First-principles data

## Ni₂Pd₂Au₃In₂ [Cm, No. 8]
AM05 results
remark: doubtful: it includes the strain energy of another functional's geometry
energy of mixing from Pd4Au3In2 and Ni4Au3In2 in the C2/m structure: 21.79 meV/atom

## MgPd₅Te [P4/mmm, No. 123], iodine at the tellurium position, substitution level 1/4
SevenNet-l3i5 (machine-learned potential) results
substitution energy: 1.34 eV